First-principles data

## cubic Co2MnAl in Fm-3m
DFT-PBE results
calculated band gap: 0.00 eV

## monoclinic SrAlSiN3 in P21
PBEsol, at 300 K with vibrations results
V(300 K) from PBEsol including phonons: 12.32 Å3/atom

## monoclinic Na3RhF6 in P21/c
DFT-r2SCAN results
mass density: 3.80 g/cc
energy above the convex hull of competing phases: -55 meV per atom
cohesive energy per atom: 3.98 eV/atom

## orthorhombic RbCu2Br3 in Cmcm
r²SCAN+rVV10 results
magnetization M: 0.00 Bohr magnetons per atom